## Si4CSn3 (Cm)
DFT-LDA results
ΔEf: 0.32 eV/atom

## LaAgO (P4/nmm)
MS0 results
remark: doubtful: it includes the strain energy of another functional's geometry
ΔEf: -2.12 eV/atom

## Cd3S2O (Cc)
DFT (PBEsol) results
ΔEf: -0.74 eV/atom

## Cu4SnGeTe6 (Cm)
DFT-LDA results
ΔEf: 0.07 eV/atom

## Sr2PdZn (R3m)
vdW-DF3-opt2 results
remark: doubtful: it includes the strain energy of another functional's geometry
ΔEf: -0.47 eV/atom

## InGa3PAs3 (R3m)
SOGGA results
remark: doubtful: it includes the strain energy of another functional's geometry
ΔEf: -0.22 eV/atom

## Mg4Sn3 (Immm)
SevenNet-0 (machine-learned potential) results
ΔEf: -0.11 eV/atom

## In2STe2 (Imm2)
rev-vdW-DF2 results
remark: doubtful: it includes the strain energy of another functional's geometry
ΔEf: -0.37 eV/atom

## Mn3Fe3Sn2 (Pm)
DFT (PBEsol) results
ΔEf: 0.05 eV/atom

## Lu3Ni2PdPb3 (P-62m)
DFT-LDA results
remark: doubtful: it includes the strain energy of another functional's geometry
ΔEf: -0.49 eV/atom

## Ti2CrGa2 (P4/mbm)
TPSS results
remark: doubtful: it includes the strain energy of another functional's geometry
ΔEf: -0.26 eV/atom

## Hf2AgCu (P4mm)
r2SCAN+SOC results
remark: doubtful: it includes the strain energy of another functional's geometry
ΔEf: -0.12 eV/atom

## Hf2ZrNbN3 (R3m)
r2SCAN meta-GGA results
ΔEf: -1.42 eV/atom

## RbLi2BiCl6 (R-3)
DFT (PBEsol) results
ΔEf: -1.60 eV/atom

## Rb2PdSSe (Cmc2_1)
r2SCAN meta-GGA results
ΔEf: -1.03 eV/atom

## Ca2Mn2CuNiAs4 (I212121)
N12 results
remark: doubtful: it includes the strain energy of another functional's geometry
ΔEf: -0.41 eV/atom

## Hf6B3N2 (C2/m)
DFT (PBEsol) results
ΔEf: -1.07 eV/atom

## MgY2Au (P4/mmm)
MACE-MPA-0 (machine-learned potential) results
ΔEf: -0.48 eV/atom

## Ca4AgAu3Pb8 (I-42m)
BEEF-vdW results
remark: doubtful: it includes the strain energy of another functional's geometry
ΔEf: -0.33 eV/atom

## Ni3GaTe2 (P6_3/mmc)
rVV10 results
ΔEf: -0.24 eV/atom

## Cs2CdGeO4 (I-4)
SCAN+rVV10 results
remark: doubtful: it includes the strain energy of another functional's geometry
ΔEf: -1.80 eV/atom

## Ge2Bi2Se5 (P-3m1)
MS0 results
remark: doubtful: it includes the strain energy of another functional's geometry
ΔEf: -0.23 eV/atom

## TaWMo2 (P4/mmm)
r2SCAN+SOC results
remark: doubtful: it includes the strain energy of another functional's geometry
ΔEf: -0.14 eV/atom

## CsMo3Te3 (P6_3/m)
SevenNet-l3i5+D3(BJ) (machine-learned potential) results
ΔEf: -0.48 eV/atom

## Fe2Co2PtNi (P-3m1)
PET-OMat-S (machine-learned potential) results
ΔEf: -0.06 eV/atom

## Zr5Ni2 (C2/c)
r2SCAN meta-GGA results
ΔEf: -0.21 eV/atom

## YPd2Au8 (C2/m)
r2SCAN meta-GGA results
ΔEf: -0.33 eV/atom

## YPd2Ga (Pnma)
r2SCAN+SOC results
remark: doubtful: it includes the strain energy of another functional's geometry
ΔEf: -0.93 eV/atom

## LaN2 (I4/mmm)
HSE06 hybrid DFT results
ΔEf: -0.74 eV/atom

## Pb6SeS5 (P-62m)
HSE06 hybrid DFT results
ΔEf: -0.49 eV/atom

## CaZn11 (I4_1/amd)
DFT (PBEsol) results
ΔEf: -0.18 eV/atom

## ScZrRuCo (F-43m)
DFT-LDA results
remark: doubtful: it includes the strain energy of another functional's geometry
ΔEf: -0.51 eV/atom